First-principles data

| formula | symmetry | case | theory | remark | result |
|---|---|---|---|---|---|
| Co3Ga4 | R-3m, rhombohedral | substitutional Ru on the Co site (11-fold site), substituted fraction x = 1/12 | OFR2 | - | density of states within about 0.4 eV of the Fermi level 0.705 states/eV per atom |
| IrCo | R3m, rhombohedral | - | v2-sregTM | not the ground state | density of states within about 0.4 eV of the Fermi level 1.180 states/eV per atom; spin polarisation near the Fermi level -21.70 %; largest spin moment on one atom 1.808 μB |
| alpha-niobium subcarbide | Pnma, orthorhombic | substitutional Bi on the Nb site (site 2 of 2), substituted fraction x = 1/16 | PBEsol | - | density of states within about 0.4 eV of the Fermi level 0.457 states/eV per atom |
| Ti2Si3 | P63/mmc | W substituting for Ti, 1 in 16 | vdW-DF-C09 | - | density of states within about 0.4 eV of the Fermi level 0.574 states/eV per atom |
| Ti6Ge2Si | P31m, trigonal | - | r2SCAN+SOC | - | density of states within about 0.4 eV of the Fermi level 0.631 states/eV per atom |
| Mo2V2S5Te3 | P3m1 | I substituting for Te (site 1 of 3), 1 in 9 | HSE06 | - | density of states within about 0.4 eV of the Fermi level 0.174 states/eV per atom; spin polarisation near the Fermi level 34.80 %; net spin moment of the cell 6.733 μB; largest spin moment on one atom 1.347 μB |
| VNi2Si3 | P-4m2 | neutral C interstitial, 24-atom cell | r2SCAN | - | density of states within about 0.4 eV of the Fermi level 0.490 states/eV per atom |
| Y4AsSe3 | Cmmm | - | BEEF-vdW | - | density of states within about 0.4 eV of the Fermi level 0.443 states/eV per atom |
| ordered Hf0.375Zr0.625N | P-1, triclinic | - | HSE06 | - | density of states within about 0.4 eV of the Fermi level 0.262 states/eV per atom |
| GaAl6P3As4 | P-1, triclinic | neutral Al vacancy (next to 3 As and 3 P), 28-site supercell | WC | - | density of states within about 0.4 eV of the Fermi level 0.424 states/eV per atom |
| VNi2Zn | P4/mmm | Al substituting for Zn, 1 in 8 | AM05 | - | density of states within about 0.4 eV of the Fermi level 0.731 states/eV per atom |
| Sc4AgZn2In | R-3m, rhombohedral | substitutional Sn on the Zn site, substituted fraction x = 1/8 | MS0 | - | density of states within about 0.4 eV of the Fermi level 0.694 states/eV per atom |
| IrSn2 | Fm-3m, cubic | - | r2SCAN+rVV10 | - | density of states within about 0.4 eV of the Fermi level 0.403 states/eV per atom |
| TiNb5Al2C4 | P3m1, trigonal | substitutional Zr on the Nb site (site 2 of 5), substituted fraction x = 1/20 | PBEsol | - | density of states within about 0.4 eV of the Fermi level 0.331 states/eV per atom |
| MnRu2Sb | Fm-3m, cubic | substitutional Co on the Mn site, substituted fraction x = 1/8 | HSE06 | - | density of states within about 0.4 eV of the Fermi level 0.367 states/eV per atom; spin polarisation near the Fermi level 61.73 %; net spin moment of the cell 31.6 μB; largest spin moment on one atom 4.148 μB |
| La2PtAl | R3m, rhombohedral | substitutional Ga on the Al site, substituted fraction x = 1/8 | PBEsol | - | density of states within about 0.4 eV of the Fermi level 0.705 states/eV per atom |
| Sc8As3Se4 | C2/m | Al substituting for As (site 2 of 2), 1 in 6 | HSE06 | - | density of states within about 0.4 eV of the Fermi level 0.369 states/eV per atom |
| LaIr2CoAl4 | R-3m, rhombohedral | neutral Al vacancy (13-fold site), 32-site supercell | vdW-DF | - | density of states within about 0.4 eV of the Fermi level 0.534 states/eV per atom |
| Ba2AlTe4 | P21/m | neutral Te vacancy (site 2 of 3), 28-atom cell | HSE06 | doubtful: the cells may differ in a second way, such as a distortion that only some of them made, so their differences needn't come from the stated change | density of states within about 0.4 eV of the Fermi level 0.008 states/eV per atom |
| Mg6Rh2Pd | P-3m1, trigonal | substitutional Zn on the Mg site (next to 3 Mg, 1 Pd and 3 Rh), substituted fraction x = 1/24 | r2SCAN | - | density of states within about 0.4 eV of the Fermi level 0.315 states/eV per atom |
| TiTa2NiSi4 | Pmm2 | Hf substituting for Ti, 1 in 4 | HSE06 | - | density of states within about 0.4 eV of the Fermi level 0.414 states/eV per atom |
| D022 TaPd3 | I4/mmm | Ti substituting for Pd (site 1 of 2), 1 in 27 | HISS | - | density of states within about 0.4 eV of the Fermi level 0.273 states/eV per atom |
| RhPt2Zn4 | I4/mmm, tetragonal | substitutional Al on the Zn site, with 25% aluminum | vdW-DF3-opt1 | - | density of states within about 0.4 eV of the Fermi level 0.259 states/eV per atom |
| TiTa5C3 | R3, rhombohedral | substitutional Mo on the Ta site (site 2 of 3), substituted fraction x = 1/20 | WC | - | density of states within about 0.4 eV of the Fermi level 0.473 states/eV per atom |